crystal	symmetry	case	theory	surface formation energy [J m-2]
Nb2S	Cmcm	(001) surface	r2SCAN+D4	1.72